Simulation summary

Q: What does PBEsol give for rhombohedral Y2SbTe in R-3m, rhombohedral?
A: The E_form is -1.34 eV/atom.